DFT results

Cu3NiAl8 [Pm-3m] (same cell size and shape as NiPt3Al8) was studied in r²SCAN+rVV10 (remark: doubtful), where its average DOS within approximately ±0.4 eV of the Fermi level equals 0.286 states/eV per atom.
PdPtS4 [P2/m] was studied in r²SCAN+D3(BJ), where its average DOS within approximately ±0.4 eV of the Fermi level equals 0.161 states/eV per atom, its largest normal-mode wavenumber at the simulation cell's Brillouin-zone center equals 353.5 cm^-1 and its PdS2–PtS2 mixing energy (P-3m1 endmembers as reference) equals 1.842 meV/atom.
Within r2SCAN, LaW2SiGeC [P4mm] is found to have an average DOS within approximately ±0.4 eV of the Fermi level of 0.389 states/eV per atom, a largest normal-mode wavenumber at the simulation cell's Brillouin-zone center of 732.2 cm^-1 and a LaW2Si2C–LaW2Ge2C mixing energy (P4/mmm endmembers as reference) of -7.653 meV/atom.
Nb6PtAu [Pm-3] was studied in r2SCAN, where its average DOS within approximately ±0.4 eV of the Fermi level equals 1.049 states/eV per atom, its shear modulus (VRH average) equals 82.75 GPa, its VRH Young's modulus equals 219.1 GPa, its largest normal-mode wavenumber at the simulation cell's Brillouin-zone center equals 266.4 cm^-1, its Nb3Pt–Nb3Au mixing energy (Pm-3n endmembers as reference) equals -3.522 meV/atom and its Voigt-Reuss-Hill Poisson ratio ν_VRH equals 0.324.
Mg3Pd6Ag2Au [C2/m] was studied in HSE06, where its average DOS within approximately ±0.4 eV of the Fermi level equals 0.213 states/eV per atom and its MgPd2Ag–MgPd2Au mixing energy (P4/mmm endmembers as reference) equals -1.163 meV/atom.
Within r²SCAN+SOC, ScCu4Sn [F-43m] is found to have an average DOS within approximately ±0.4 eV of the Fermi level of 0.565 states/eV per atom.
Within HSE06, La6Te4SO [C2/m] (at 8 GPa) is found to have an average DOS within approximately ±0.4 eV of the Fermi level of 0.403 states/eV per atom.
Within AM05, BaSi2 [P6_3/mmc] is found to have an average DOS within approximately ±0.4 eV of the Fermi level of 0.305 states/eV per atom.
Within HSE06, IrSi [Pnma] (on the lattice of NiSi) is found to have an average DOS within approximately ±0.4 eV of the Fermi level of 0.393 states/eV per atom.
Within r²SCAN+rVV10, FePtNi2 [F222] is found to have an average DOS within approximately ±0.4 eV of the Fermi level of 0.740 states/eV per atom, a spin polarization near the Fermi level of -61.14 % and a largest local spin magnetic moment μ_spin of 3.264 Bohr magnetons.
Within PBEsol, Sc3C2 [C2/m] is found to have an average DOS within approximately ±0.4 eV of the Fermi level of 0.469 states/eV per atom and a largest normal-mode wavenumber at the simulation cell's Brillouin-zone center of 618.9 cm^-1.
Within r²SCAN+rVV10, Y6AlGaCN [F-43m] is found to have an average DOS within approximately ±0.4 eV of the Fermi level of 0.284 states/eV per atom.
Within PBEsol, Zr2VMo [R-3m] is found to have an average DOS within approximately ±0.4 eV of the Fermi level of 1.373 states/eV per atom, a shear modulus (VRH average) of 36.88 GPa, a VRH Young's modulus of 101.5 GPa, a second-order elastic constant C11 of 185.6 GPa, a second-order elastic constant C12 of 109.2 GPa and a second-order elastic constant C13 of 112.1 GPa.
Ba3Lu2O7 [I4/mmm] was studied in PBEsol, where its average DOS within approximately ±0.4 eV of the Fermi level equals 0.856 states/eV per atom.
Mg2LaCuP3 [P6_3/mmc] was studied in optB86b-vdW, where its average DOS within approximately ±0.4 eV of the Fermi level equals 0.395 states/eV per atom.
Within HSE12s, Pt2PdB [Imma] is found to have an average DOS within approximately ±0.4 eV of the Fermi level of 0.336 states/eV per atom.
V3Zn6Al2Ga [C2/m] (at 6 GPa) was studied in HISS, where its average DOS within approximately ±0.4 eV of the Fermi level equals 0.202 states/eV per atom.
Within SCAN+rVV10, HfPtGa [P-6m2] is found to have an average DOS within approximately ±0.4 eV of the Fermi level of 0.587 states/eV per atom.
CrWCl5F [P1] was studied in r2SCAN (remark: not the ground state), where its average DOS within approximately ±0.4 eV of the Fermi level equals 0.508 states/eV per atom, its spin polarization near the Fermi level equals -19.90 % and its largest local spin magnetic moment μ_spin equals 3.029 Bohr magnetons.
Within r²SCAN+SOC, Ta2NbV3Mn6 [Cmmm] ((010) biaxial strain, ε = +3%) is found to have an average DOS within approximately ±0.4 eV of the Fermi level of 0.391 states/eV per atom.
HfTa5N6 [P-6m2] (same cell size and shape as HfZr5N6) was studied in r2SCAN, where its average DOS within approximately ±0.4 eV of the Fermi level equals 0.283 states/eV per atom.
ZrTi2Pd3Zn6 [Imm2] was studied in HSE06, where its average DOS within approximately ±0.4 eV of the Fermi level equals 0.374 states/eV per atom and its TiPdZn2–ZrPdZn2 mixing energy (F-43m endmembers as reference) equals 1.968 meV/atom.
Within r²SCAN+D3(BJ), Ti4AsPS4 [P2/m] is found to have an average DOS within approximately ±0.4 eV of the Fermi level of 0.520 states/eV per atom, a largest normal-mode wavenumber at the simulation cell's Brillouin-zone center of 403.8 cm^-1 and a Ti2PS2–Ti2AsS2 mixing energy (R-3m endmembers as reference) of 2.411 meV/atom.
B2 ZnCu was studied in r²SCAN+SOC, where its average DOS within approximately ±0.4 eV of the Fermi level equals 0.229 states/eV per atom.